First-principles data

r2SCAN on HSE06 geometries run on wurtzite AlN (P63mc), Zn on Al's site next to Zn on Al's site, charge -1, spin 1/2, about Cs symmetry, nucleus: N with 4 Al at 1.88 to 1.90 Å, 2.95 Å from the atom with the most spin, mean of 2 alike finished: ¹⁴N NQCC = 0.13 MHz, net unpaired spin inside the atomic Voronoi polyhedron = 0.018 electrons